DFT results

When LaScYSbO6 [R3] is calculated with SevenNet-0 (machine-learned potential) (remark: doubtful: the cell and its end members may not have kept one structure), the ΔE_mix vs. R3 LaScY2O6 and R3 LaScSb2O6 is 74.58 meV/atom.